{"compound": "BaHg2SnO5", "space_group": "#156", "method": "PBE+D3(BJ)", "ΔE_f [eV atom⁻¹]": -0.95}